Calculated properties

In experiments on PbS (Fm-3m), the ionisation energy is 5 eV (photoemission threshold). r2SCAN predicts that the B1 PbS (100) surface has a VBM depth below vacuum of 4.4 eV.
r²SCAN+rVV10 predicts that the (10-14) surface of magnesite (MgCO3) [R-3c] has a VBM depth below vacuum of 7.1 eV.
r²SCAN+U predicts that the hexagonal BaSrMn₂O₆ (101̄0) surface [P6₃/mmc] has a VBM depth below vacuum of 4.6 eV.
r²SCAN+rVV10 predicts that the 1T-PtS₂ (0001) surface has a VBM depth below vacuum of 6.0 eV.
r2SCAN predicts that the orthorhombic ZnInGeAs₃ (011) surface [C222] has a VBM depth below vacuum of 5.0 eV.
r2SCAN predicts that the hexagonal Mg₂Ge₃O₈ (112̄0) surface [P6₃mc] has a VBM depth below vacuum of 7.5 eV.
r²SCAN+rVV10 gives the defect chalcopyrite MnGa₂Se₄ (100) surface a VBM depth below vacuum of 5.9 eV.
r2SCAN gives the orthorhombic Ca₂HfO₄ (001) surface [Pbca] a VBM depth below vacuum of 4.8 eV.
r2SCAN predicts that the orthorhombic Ca₇SnN₆ (011) surface [Ibam] has a VBM depth below vacuum of 2.8 eV.
r2SCAN gives the Dy₃Ga₅O₁₂ garnet (110) surface (remark: 4f levels left out) a VBM depth below vacuum of 6.0 eV.
r2SCAN gives the (100) surface of BaBi2O4 [C2/m] a VBM depth below vacuum of 5.0 eV.
r²SCAN+rVV10 gives the orthorhombic Ba₂CaAs₂ (010) surface [Ibam] a VBM depth below vacuum of 3.2 eV.
r2SCAN gives the rhombohedral Ca₃SnN₃ (32̄1̄2) surface [R3̄] a VBM depth below vacuum of 3.1 eV.
r2SCAN gives the tetragonal Ba₃Lu₂O₆ (001) surface [I4/mmm] a VBM depth below vacuum of 4.2 eV.
r²SCAN+U predicts that the (100) surface of Ni2GeO4 [Fd-3m] has a VBM depth below vacuum of 7.0 eV.
r²SCAN+U gives the monoclinic Gd₂MoO₆ (421̄) surface [C2/c] a VBM depth below vacuum of 6.3 eV.
r²SCAN+rVV10 gives the monoclinic PbY₂Te₄ (100) surface [C2/m] a VBM depth below vacuum of 4.7 eV.
r2SCAN predicts that the (01-12) surface of MgWF6 [R-3] has a VBM depth below vacuum of 5.4 eV.
r²SCAN+rVV10 predicts that the (010) surface of CsNdCdTe3 [Cmcm] (remark: 4f levels left out) has a VBM depth below vacuum of 3.1 eV.
r²SCAN+rVV10 gives the (0001) surface of Gd2SnI2 [R-3m] a VBM depth below vacuum of 4.4 eV.
r2SCAN gives the Co2Si-type Sr₂Ge (001) surface a VBM depth below vacuum of 2.5 eV.
r²SCAN+rVV10 gives the monoclinic LaBi₃Te₆ (101̄) surface [P2₁/m] a VBM depth below vacuum of 4.5 eV.
r²SCAN+rVV10 predicts that the tetragonal TiSn₂O₄ (110) surface [P4₂/mbc] has a VBM depth below vacuum of 4.9 eV.
r²SCAN+rVV10 predicts that the orthorhombic Al₄CO₄ (010) surface [Cmc2₁] has a VBM depth below vacuum of 5.5 eV.